DFT results

According to DFT (r2SCAN), Si on the Cu site at the CSL interface between Al-terminated θ-CuAl$_2$(001) and Ta-terminated TaN(0001) in the WC structure (solute on the most open Cu site, one per 1.08 nm², 3:15 cell match, 15° rotation, TaN strain 0.1% and -3.7%) (remark: not checked against measurements; an idealized interface, with no sites tried inside the TaN) has an E$_{seg}$ relative to a substitutional site in bulk CuAl$_2$ (negative if bound) of -0.35 eV.
According to ωB97M-V/C-PCM//B3LYP-D4 with no outer waters, the aqueous half-reaction [TeOF5(OH)]²⁻ + 2 H⁺ + 2 e⁻ ⇌ [TeF5(OH)]²⁻ + H2O (remark: the same calculation in ωB97M-V/SMD missed its lab check) has an E° vs SHE of 1.29 V.
At the r²SCAN on HSE06 geometries level, the Zn-Ga pair ($\mathrm{Zn_{In}}$–$\mathrm{Ga_{In}}$) in c-indium(III) oxide (charge 0, spin 1/2, on the In site with 6 O at a mean 2.18 Å and the In site with 6 O at a mean 2.19 Å, about C1 symmetry, nucleus: In with 6 O at 2.13 to 2.27 Å, 4.83 Å from the atom with the most spin) (remark: a lower, rearranged state exists; the sign means little, as η is near 1) shows a ¹¹⁵In nuclear quadrupole coupling constant of 94.6 MHz.
According to rev-vdW-DF2, the elementary step Nb(CH$_3$)$_3$Cl$_2$* → Nb(CH$_3$)$_2$Cl$_2$* + CH$_3$* over the Si termination of NbSi$_2$(10$\bar{1}$2) covered by an additional 13.7 Si atoms per nm² (A = 1.53 nm²) (remark: this method missed its lab check on clean surfaces' barriers; the layer has a lower arrangement that the search missed; the barrier may be too high, as the path starts above the reactants' lowest state) has a transition-state energy referenced to the vapor-phase reactant of -0.17 eV and an E$_{TS}$(covered) − E$_{TS}$(clean), both relative to the gas phase of 1.38 eV.
At the RPBE level, MoP (P-6m2) (WC-type structure, in shear on (0001) along [1-100], other stresses relaxed) (remark: the same calculation in r2SCAN missed its lab check) shows a τ$_{ideal}$ (true shear stress, first peak) of 19.8 GPa.
According to DFT (PBEsol), the band of the rock of CH3 bonded to N (mixed with the motion of the slab's own bonds; Al-N stretch of N bonded to Al and two C; the 4th highest in wavenumber of 4 such; one mode per cell) at the reacting site after the step SiMe3(NMe2) → SiMe3* + NMe2* on adsorbate-free Al(111) (simulation cell of 1.1 nm²) (remark: not checked against measurements; the product may have lower forms) has an IR intensity per cell with the field normal to the surface of 0.5 km/mol.
At the DD-PBE0 on HSE06 geometries level, the H-O pair ($\mathrm{H_{i}}$–$\mathrm{O_{P}}$) in zinc-blende gallium phosphide (F$\bar{4}$3m, No. 216) (charge +1, spin 1/2, about Cs symmetry, nucleus: Ga with 1 H at 2.19 Å and 3 P at 2.33 to 2.34 Å, with the most spin) (remark: this charge is never the stable one; the isotropic part lacks core polarization) shows an A$_{iso}$(⁶⁹Ga) of 672 MHz and a dipolar hyperfine coupling T(⁶⁹Ga) (A∥ = A$_{iso}$ + 2T) of 94.7 MHz.
According to LAK on r²SCAN geometries, an O atom (bonded to 1 In, 1 Ga and 2 Zn; to 1 Ga and 2 Zn without the defect; 3.28 Å from the defect) at an O vacancy with one H 2.5 Å away (charge -1; as H on metal; the missing O was bonded to 1 Ga and 2 Zn; the metals nearest to the vacant site are Zn at 1.3 Å, Ga at 1.7 Å, Ga at 2.8 Å, Zn at 2.9 Å and Zn at 3.4 Å) in amorphous In-Ga-Zn-O (In:Ga:Zn = 1:3:6) (remark: such values missed their lab check; a learned potential made the glass; metals trap two of the electrons, and in HSE06 such forms are almost never as stable as charge +1) has a ¹⁷O NMR quadrupolar coupling parameter C_Q of 1.91 MHz.
At the DFT (r2SCAN) level, the substitutional Co-S pair (both on Cu sites) in copper (Fm$\bar{3}$m, No. 225) (supercell of 108 sites, pair distance 4.39 Å, ideal sites 4.37 Å apart, 2 shared host neighbours) shows a change in relaxation volume upon pair formation of -0.3 Å^3, a maximum host-atom displacement of 0.04 Å, a Bader charge on Co of 0.20 e, a nearest Co–Cu separation of 2.52 Å, a Co off-site displacement of 0.00 Å and a Bader charge on S of -0.75 e.
At the DD-r²SCAN level, the Ge-Al pair ($\mathrm{Ge_{C}}$–$\mathrm{Al_{C}}$) in cubic diamond (carbon) (lowest formation energy configuration for each q) (remark: the pair may not be bound) shows a charge-state transition level (1+/0) referenced to the VBM of 2.67 eV, a ∂(ε(+1/0) − E$_{VBM}$)/∂P of 12 meV/GPa and a d[E$_C$ − ε(+1/0)]/dP of -6 meV/GPa.
According to r²SCAN+rVV10, an antiparallel bilayer of H-WTe2 sliding from AbA BaB to AbA CbC stacking (sites lettered from the bottom, anions in capitals) has a unit-cell parameter frozen at the single-layer value of 3.541 Å.
At the DFT (PBEsol) level, randomly distributed substitutional S on Mo sites in molybdenum (Im$\bar{3}$m, No. 229) (3.0 for every 100 atomic sites of the perfect crystal) shows a typical S–S nearest-neighbor distance of 5.09 Å, a typical nearest-neighbor distance from S to Mo of 2.52 Å and a typical Mo–Mo nearest-neighbor distance of 2.68 Å.
According to PBE0-D3(BJ)/SMD//B3LYP-D4 with no outer waters, the aqueous ligand substitution [Fe(H$_2$O)$_6$]³⁺ + C$_6$H$_{18}$N$_4$ → [Fe(C$_6$H$_{19}$N$_4$)(OH)(H$_2$O)$_2$]³⁺ + 3 H$_2$O (ligand, in any protonation state: triethylenetetramine) (remark: the same calculation in ωB97M-V/SMD missed its lab check; the method's mean absolute error on like measurements is 10.0 log units) has a log10 K$_{assoc}$ at T = 25 °C of 39.0.
According to rev-vdW-DF2, the band of the antisymmetric N-H stretch of weakly hydrogen-bonded NH2 bonded to Si (one mode per cell) at the reacting site before the step N-HfCl(NH2)2* + NH3 → N-Hf(NH2)3* + HCl (earlier: HfCl4 binds at N-H and loses Cl as HCl, then NH3 replaces the grafted group's Cl with NH2, releasing HCl (twice)) on NH$_2$/NH-terminated β-Si$_3$N$_4$(0001) (6.0 NH$_2$ nm⁻², 6.0 NH nm⁻²) (simulation cell of 1.5 nm²) (remark: not checked against measurements) has an IR intensity per cell with the field normal to the surface of 2.7 km/mol.
According to DFT (PBEsol), wurtzite GaN co-doped with Be (8.33% of cation sites) and Hf (8.33% of cation sites) (cell relaxed to zero stress, single Ga$_{40}$Be$_4$Hf$_4$N$_{48}$ SQS, all units switched together via the layered hexagonal phase) (remark: not checked against measurements) has a ferroelectric switching barrier of 348.2 meV per formula unit, a ΔE(reversed − initial), same dopant site occupancy of -5.1 meV per formula unit and a spontaneous polarisation along c, taken as half the switched charge of 129.9 μC cm⁻².
According to optB88-vdW//rev-vdW-DF2, SiHCl$_2$(ads) on Si-terminated t-WSi$_2$(112) (O precoverage = 14.5 nm⁻²) (A = 1.24 nm²) (remark: the same calculation in rev-vdW-DF2 missed its lab check on clean surfaces; the surface itself rearranges; the layer rearranges into a higher form than its reference, and a lower one may exist; an adsorbed state may be short-lived; the layer has a lower arrangement that the search missed; may include a further rebuilding of the surface) has a formation energy E$_f$ with respect to gaseous HCl, SiH$_4$ and H$_2$ of -1.10 eV and an adsorption energy penalty vs. the clean surface (positive = weaker binding) of 1.65 eV.